| compound | space group | theory | result |
|---|---|---|---|
| Nb2PdAu | P4/mmm | r²SCAN | real dielectric function ε_1(633 nm) -13; imaginary part of the dielectric constant at a wavelength of 633 nm 19 |
| Cu7ZnSi2 | I4/mmm | r²SCAN | L* 91; a* (CIELAB colour) -5; yellowness (b*) 22; C* (CIELAB color) 23 |
| LaMg11Pd | C2/m | r²SCAN | second-order elastic constant C46 0.2 GPa |
| YSc2Mg | P4/mmm | r²SCAN | unscreened Drude ħω_p 2.46 eV; smallest eigenvalue of the unscreened plasma frequency tensor 1.41 eV; energy of the lowest plasmon mode 12.14 eV; plasmonic quality factor −ε_1/ε_2 at 633 nm 0.20; total solar absorptance of an opaque surface 43 %; daylight transmittance of a 10 nm film 29 % |
| Ru3Al2Ge | Cmmm | r²SCAN | distance between the nearest ruthenium and germanium atoms 2.54 angstrom; distance between the nearest ruthenium and aluminum atoms 2.58 angstrom |
| Ca4Pt3Ag | R-3m | r²SCAN | L* 84; a* (CIELAB colour) -1; yellowness (b*) 6; C* (CIELAB color) 6 |
| NbPd6Cu | #123 | r²SCAN | modulus of elasticity in shear 67.8 GPa; E 182 GPa; lateral contraction ratio ν 0.34; density 11.2 g/cc; inverse volume compressibility 190 GPa; universal anisotropy factor A_U 1.3 |
| CaAsP | Cc | r²SCAN with spin–orbit coupling | valence-band spin-splitting energy 8 meV; SOC-induced conduction-band spin splitting 6 meV |
| GaGeSe | R-3m | HSE | calculated smallest direct band-gap energy E_g,dir 1.02 eV; calculated SOC-corrected band gap 0.98 eV |
| Li2NiMnTi2O8 | #12 | r²SCAN+U | effective electron mass at 2° to the [10−1] direction 1.1 m_0; m_e* along b 2.9 m_0; electron effective mass at 22° from the normal to the ab plane 3.4 m_0 |
| Rb3KTl2Cl6 | #12 | r²SCAN+rVV10 | E_f -1.91 eV atom⁻¹ |
| LiTl2PSe4 | I-4 | r²SCAN+rVV10 shifted to the HSE06 gap | static refractive index n(0) 2.67; electronic part of the relative permittivity (ε_el) 7.12; RI at 589 nm 2.97; long-wavelength birefringence 0.091; optical anisotropy Δn (589 nm) 0.108; optical absorption edge at 1 μm⁻¹ (direct transitions only) 2.49 eV |